First-principles data

When monoclinic In2ScYN4 [No. 12] is calculated with PBE, the isotropic shear modulus μ (Hill approximation) is 86.67 GPa, the Young's modulus E in the Hill approximation is 221.3 GPa, the Poisson's ratio νH in the Hill approximation is 0.277, the isotropic aggregate VP is 6.494 km s⁻¹ and the polycrystalline transverse sound velocity is 3.609 km s⁻¹. We ran PET-OMat-S+D3(BJ) (machine-learned potential) on a neutral gallium interstitial in gallium(III) arsenide (32-atom host supercell, As-rich regime) and found that its defect formation energy is 3.29 eV. We ran PBEsol on orthorhombic Nb2Pb4AlScO12 [No. 38] (remark: doubtful: it includes the strain energy of another functional's geometry) and found that its excess enthalpy over a mechanical mixture of Pmm2 ScPb2NbO6 and Pmm2 AlPb2NbO6 is -10.38 meV per atom. We ran SevenNet-0 (machine-learned potential) on orthorhombic SnZrHf2Pb4O12 [No. 38] and found that its V/N is 14.6 Å^3/atom. When monoclinic Al9NbTa2 (100) [No. 12] (8.5 Å thin film) is calculated with LDA, the surface energy σ is 2.52 J/m2. We ran PET-OMat-S (machine-learned potential) on the (100) surface of CuBiS2 [Pnma] (9.2 Å film) and found that its surface energy σ is 0.30 J/m2. We ran PBE on trigonal Cd3Se2Te (11-20) [No. 156] (4.4 Å thin film) and found that its electron affinity (EA) is 3.37 eV. We ran MACE-MPA-0 (machine-learned potential) on a neutral vacant barium site (site 2 of 2) in monoclinic InYBa2Te5 [No. 4] (vs. pure elements, 36 atoms/cell) and found that its defect formation energy is 4.77 eV.